Calculated properties

We ran DFT (r2SCAN) on Y3Pt [Cmcm] and found that its average Bader volume of Y is 24.2 Å³ and its average Bader volume of Pt is 39.2 Å³.